DFT results

PoS₂ (P3̄m1); G0W0@r2SCAN (with r2SCAN's spin-orbit coupling added); calculated Eg^dir (G0W0+SOC): 0.38 eV; calculated minimum direct gap minus fundamental gap from G0W0 with spin-orbit coupling: 0.07 eV
Cs₂Sc(HPO₃)₂F (P3̄m1); G0W0@r2SCAN (with r2SCAN's spin-orbit coupling added); calculated Eg^dir (G0W0+SOC): 8.54 eV; calculated minimum direct gap minus fundamental gap from G0W0 with spin-orbit coupling: 0.00 eV